Simulation summary

We ran DFT-HSE06 on Cu2YLaSi2 (#164) and found that its calculated band gap is 0.00 eV. When Ru2AgCu5 (P4/mmm) is calculated with DFT-HSE06, the mean density of states in a window of roughly ±0.2 eV centred on E_F is 0.328 states/eV per atom. We ran SCAN on FeRh2In (P4/mmm) (at 3 GPa) and found that its mean density of states in a window of roughly ±0.2 eV centred on E_F is 0.566 states/eV per atom, its average Fermi velocity is 3.424 10⁵ m/s, its spin polarization near the Fermi level is -42.68 % and its highest spin moment of any atom is 3.386 μB. Experimentally, ZnS (F-43m) at ambient pressure has a thermal conductivity of 27 W/(m K) (m-ZnS grade). Experimentally, ZnS (phase not stated) at ambient pressure has a thermal conductivity of 0.27 W/(cm K) (300 K, pulse method). When 8H-ZnS (under 12 GPa pressure) is calculated with DFT-PBEsol, the wavenumber of the lowest-lying optical phonon at the Brillouin zone centre (negative if imaginary) is 29.54 cm⁻¹, the average lattice thermal conductivity at 300 K is 19.98 W m-1 K-1, the c-axis lattice thermal conductivity at 300 K is 17.32 W m-1 K-1 and the directionally averaged lattice thermal conductivity at 300 K without isotope scattering is 22.62 W m-1 K-1. When WSi3O8 (Immm) is calculated with DFT-HSE06, the electron effective mass is 1.95 mₑ. When CeSH (#194) is calculated with MVS, the calculated band gap is 0.00 eV. We ran DFT-r2SCAN on YLaRbKTe4 (#10) ((001) biaxial strain, ε = -1.6%) (remark: without LO-TO splitting) and found that its highest-frequency Γ mode without LO–TO splitting is 169 cm⁻¹. We ran DFT-PBEsol on AuCl (I41/amd) (+3% biaxial strain in the (001) plane) (remark: without LO-TO splitting) and found that its highest-frequency Γ mode without LO–TO splitting is 340 cm⁻¹. When AlRu2Si2 (#164) (using the Co2AlSi2 cell parameters) is calculated with DFT-r2SCAN, the wavenumber of the lowest-lying optical phonon at the Brillouin zone centre (negative if imaginary) is 172.9 cm⁻¹. When InPt2Ti (#123) (using the ScPt2In cell parameters) is calculated with DFT-PBEsol, the average nearest-neighbour interatomic distance is 2.766 Å and the mean bond length between the Ti site and its 10 nearest neighbours is 2.808 Å. We ran r²SCAN+SOC on Ta2NbC2 (C2/c) and found that its mean density of states in a window of roughly ±0.2 eV centred on E_F is 0.347 states/eV per atom. We ran DFT-r2SCAN on ordered ZnSe0.4Te0.6 (#160) and found that its enthalpy of formation is -0.65 eV per atom. When Al8As7N (F-43m) is calculated with DFT-r2SCAN, the maximum zone-centre vibrational frequency of the computational cell is 436.5 cm⁻¹ and the mixing energy relative to AlAs and AlN in the F-43m structure is 162.8 meV atom⁻¹. When ZnN6 (#5) ((001) biaxial strain, ε = -0.8%) is calculated with DFT-r2SCAN, the lattice constant a is 10.89 Å, the cell parameter along the b axis is 5.585 Å, the ρ is 2.546 g cm⁻³, the average nearest-neighbour interatomic distance is 1.279 Å, the first-shell N bond distance (max.) is 1.221 Å and the (001) out-of-plane strain is 0.468 %. We ran DFT-PBEsol on PbCoFeCr (#216) and found that its mean density of states in a window of roughly ±0.2 eV centred on E_F is 0.888 states/eV per atom, its average Fermi velocity is 1.498 10⁵ m/s, its spin polarization near the Fermi level is 85.07 %, its isotropic shear modulus μ (Hill approximation) is 40.59 GPa, its E_Hill is 113.2 GPa and its second-order elastic constant C11 is 197.6 GPa. When TaRh2Zn (I4/mmm) is calculated with DFT-HSE06, the mean density of states in a window of roughly ±0.2 eV centred on E_F is 0.247 states/eV per atom and the average Fermi velocity is 7.964 10⁵ m/s. When Ga2PtRhTi2 (#187) is calculated with DFT-r2SCAN, the out-of-plane (c-axis) ρλ product is 5.302 10⁻¹⁶ Ω m². We ran DFT-HSE06 on PdNaRbC2 (#156) and found that its ρ is 3.378 g cm⁻³, its average nearest-neighbour interatomic distance is 2.097 Å, its lattice constant a is 5.078 Å, its unit-cell parameter c is 5.259 Å and its mean bond length between the Na site and its 12 nearest neighbours is 3.390 Å. We ran DFT-r2SCAN on ordered CdS0.2Se0.6Te0.2 (#160) (under uniaxial strain of +1.2% in the [11-20] direction) and found that its lattice constant a is 4.353 Å, its unit-cell parameter c is 53.31 Å, its ρ is 5.411 g cm⁻³, its average nearest-neighbour interatomic distance is 2.642 Å, its smallest first-neighbour distance of sulfur is 2.538 Å and its first-shell S bond distance (max.) is 2.622 Å. We ran DFT-PBEsol on WVC2 (P-6) and found that its enthalpy of formation is 0.03 eV per atom. We ran SevenNet-0 (machine-learned potential) on AgIF6 (#225) and found that its atomic volume is 22.3 Å^3/atom. When Al2GeS (#122) is calculated with DFT-r2SCAN, the calculated band gap is 1.49 eV. When VCu2AuSe4 (#111) is calculated with DFT-PBEsol, the wavenumber of the lowest-lying optical phonon at the Brillouin zone centre (negative if imaginary) is 49.34 cm⁻¹. When ordered Mg0.75Cd0.125Zn0.125Se (#123) is calculated with MACE-MPA-0 (machine-learned potential) (remark: without LO-TO splitting), the highest-frequency Γ mode without LO–TO splitting is 243 cm⁻¹. We ran DFT-HSE06 on Mn2P (#129) (remark: not the ground state; doubtful) and found that its enthalpy of formation is -0.32 eV per atom. When AlRuTi4C2 (#187) is calculated with DFT-r2SCAN, the atomic volume is 13.2 Å^3/atom. When Pd2CaGe2 (#139) is calculated with MACE-MPA-0 (machine-learned potential), the enthalpy of formation is -0.72 eV per atom. We ran vdW-DF2 on Cs2GeCl5Br (#107) (under uniaxial strain of -0.8% in the [110] direction) and found that its atomic volume is 32.5 Å^3/atom. We ran DFT (LDA) on HgNa2Cs2As2 (#166) and found that its wavenumber of the lowest-lying optical phonon at the Brillouin zone centre (negative if imaginary) is 33.19 cm⁻¹. When SnCd2S2Se (#156) is calculated with DFT-PBEsol, the atomic volume is 21.8 Å^3/atom. We ran OFR2 on ordered InP0.5As0.5 (#156) ((0001) biaxial strain, ε = +2.4%) and found that its ΔE vs. the undeformed cell is 10.70 meV atom⁻¹ and its mean in-plane normal stress in the tension-positive convention is 2.909 GPa. When Cu4P (#87) (using the Cu4As cell parameters) is calculated with DFT-HSE06, the calculated band gap is 0.00 eV.